DFT results

With AM05, we obtain for ordered ZrW$_{0.5}$Mo$_{0.5}$Al$_{6}$ (#47) (remark: doubtful: it includes the strain energy of another functional's geometry) a formation enthalpy of -0.34 eV per atom.
Calculations on P incorporated on the B sublattice (site 4 of 4) in MoCrB$_{4}$ (#166) (P doping level: 12.5%) with DFT (PBE) yield a lattice parameter a of 2.944 Å, a cell parameter along the c axis of 44.86 Å, a mean distance between the dopant and its 3 nearest neighbours of 1.925 Å and a relative variation of the volume per atom of 9.617 %.
With PET-OMAD-S (machine-learned potential), we obtain for Pb incorporated on the Ba sublattice in cubic barium tin oxide (#221) (1/7 substitution) a ΔE$_{sub}$ of 4.27 eV.
With MS2, we obtain for an ultrathin sheet of chromium sulfur bromide (#59) (2L) an electron affinity of 5.00 eV.
With LAK, we obtain for Ti$_{2}$WSi$_{3}$Ge$_{3}$ (#5) (remark: doubtful: it includes the strain energy of another functional's geometry) a mixing enthalpy with respect to C222 Ti$_{2}$WGe$_{6}$ and C222 Ti$_{2}$WSi$_{6}$ of 29.30 meV/atom.
With DFT (PBE), we obtain for a neutral C vacancy (site 3 of 4) in MoSi$_{3}$C$_{4}$ (#156) (calculated in a cell of 32 atoms) an average outward displacement of the defect's nearest neighbors of -0.153 Å and a maximum atomic displacement in the host lattice of 0.196 Å.
With DFT-LDA, we obtain for an ultrathin sheet of PtP$_{2}$SnSe$_{6}$ (#5) (2L) an E$_{vac}$ − E$_{VBM}$ of 5.60 eV.
Calculations on the (010) surface plane of NbPt$_{2}$ (#71) (slab thickness = 6.0 Å) with DFT (PBEsol) (remark: doubtful: it includes the strain energy of another functional's geometry) yield a specific surface energy of 3.23 J m⁻².
With MACE-MPA-0 (machine-learned potential), we obtain for TiIrO$_{4}$ (#65) a mean atomic volume of 11.1 Å³ per atom.
With r²SCAN+rVV10, we obtain for the (0001) surface plane of tellurium-I (slab thickness = 6.0 Å) a calculated min. direct gap of 1.028 eV. As measured, bulk Te (P3121) has a band gap of 0.32 eV (300 K, direct).
With rev-vdW-DF2, we obtain for WS3 (P4/ncc) a formation enthalpy of -0.41 eV per atom.
Calculations on wurtzite gallium(III) antimonide with DFT (PBEsol) yield a lattice parameter a of 4.307 Å, a cell parameter along the c axis of 7.099 Å, a density ρ of 5.576 g cm⁻³, a mean nearest-neighbor separation of 2.643 Å and a separation of the closest pair of atoms of 2.643 Å. In experiments on GaSb (F-43m), the density is 5.6 g/cm³.